With ωB97X-D3(BJ), we obtain for gaseous CrOCl (name: chlorooxochromium) a zero point energy (ZPE) of 0.099 eV.
Calculations on gaseous SnH3(SMe) (name: trihydrido(methanethiolato)tin) with ωB97X-D3(BJ) yield a zero point energy (ZPE) of 1.633 eV.
With ωB97X-D3(BJ), we obtain for gaseous TeOCl (name: chlorooxotellurium) a zero point energy (ZPE) of 0.091 eV.
With ωB97X-D3(BJ), we obtain for gaseous Co(CO)(NO)⁺ (doublet, cation of: carbonyl(nitrosyl)cobalt) a zero point energy (ZPE) of 0.385 eV, a lowest harmonic vibrational frequency of 28 1/cm and a highest harmonic frequency of 2320 1/cm.
With ωB97X-D3(BJ), we obtain for gaseous MoCl(OEt)⁻ (sextet, anion of: chloro(ethoxo)molybdenum) a zero point energy (ZPE) of 1.890 eV.
With ωB97X-D3(BJ), we obtain for gaseous RhH(chd)⁻ (doublet, anion of: (1,3-cyclohexadiene)hydridorhodium) a zero point energy (ZPE) of 3.491 eV.
With ωB97X-D3(BJ), we obtain for gaseous Au(C2H4)⁺ (singlet, cation of: (ethylene)gold) a zero point energy (ZPE) of 1.477 eV, a lowest harmonic vibrational frequency of 345 1/cm and a highest harmonic frequency of 3266 1/cm.
Calculations on gaseous Zr(NMe2)2(OH)2 (name: bis(dimethylamido)dihydroxozirconium) with ωB97X-D3(BJ) yield a zero point energy (ZPE) of 5.109 eV.
Calculations on gaseous GeCl3(OSiMe3) (name: trichloro(trimethylsiloxy)germane) with ωB97X-D3(BJ) yield a zero point energy (ZPE) of 3.297 eV.
Calculations on gaseous SiH3(NCO)⁻ (doublet, anion of: (isocyanato)silane) with ωB97X-D3(BJ) (remark: the ion is at best metastable) yield a zero point energy (ZPE) of 0.972 eV and a highest harmonic frequency of 2157 1/cm.
With ωB97X-D3(BJ), we obtain for gaseous V(NEtMe)⁻ (quartet, anion of: (ethylmethylamido)vanadium) a zero point energy (ZPE) of 2.964 eV.
With ωB97X-D3(BJ), we obtain for gaseous MoCl4(OiPr)⁻ (triplet, anion of: tetrachloro(isopropoxo)molybdenum) a zero point energy (ZPE) of 2.828 eV.
Calculations on gaseous SnO2⁻ (doublet, anion of: tin dioxide) with ωB97X-D3(BJ) yield a zero point energy (ZPE) of 0.097 eV.
With ωB97X-D3(BJ), we obtain for gaseous Sb4⁻ (doublet, anion of: tetraantimony) a zero point energy (ZPE) of 0.067 eV.
With ωB97X-D3(BJ), we obtain for gaseous RuI2⁻ (quartet, anion of: ruthenium diiodide) a zero point energy (ZPE) of 0.029 eV.
Calculations on gaseous Ir(CO)3⁺ (singlet, cation of: tricarbonyliridium) with ωB97X-D3(BJ) yield a zero point energy (ZPE) of 0.695 eV, a lowest harmonic vibrational frequency of 60 1/cm and a highest harmonic frequency of 2334 1/cm.
With ωB97X-D3(BJ), we obtain for gaseous SnH2(thf)⁻ (doublet, in loosely held pieces, anion of: dihydrido(tetrahydrofuran)tin) a zero point energy (ZPE) of 3.495 eV.
With ωB97X-D3(BJ), we obtain for gaseous Sn(SH)2 (name: bis(sulfanyl)tin) a zero point energy (ZPE) of 0.517 eV, a lowest harmonic vibrational frequency of 117 1/cm and a highest harmonic frequency of 2753 1/cm.
With ωB97X-D3(BJ), we obtain for gaseous In(acac)⁺ (doublet, cation of: (acetylacetonato)indium) a zero point energy (ZPE) of 3.000 eV.
With ωB97X-D3(BJ), we obtain for gaseous Mn(OH)⁻ (sextet, anion of: hydroxomanganese) a zero point energy (ZPE) of 0.299 eV.
With ωB97X-D3(BJ), we obtain for gaseous SiBr(NMe2)⁺ (doublet, cation of: bromo(dimethylamido)silicon) a zero point energy (ZPE) of 2.324 eV.
Calculations on gaseous IrH2Cl⁻ (doublet, anion of: chlorodihydridoiridium) with ωB97X-D3(BJ) yield a zero point energy (ZPE) of 0.389 eV.
With ωB97X-D3(BJ), we obtain for gaseous CHClBr2⁺ (doublet, rearranged, cation of: dibromochloromethane) a zero point energy (ZPE) of 0.515 eV, a lowest harmonic vibrational frequency of 188 1/cm and a highest harmonic frequency of 3212 1/cm.
Calculations on gaseous BiBr3⁻ (doublet, anion of: bismuth tribromide) with ωB97X-D3(BJ) yield a zero point energy (ZPE) of 0.037 eV.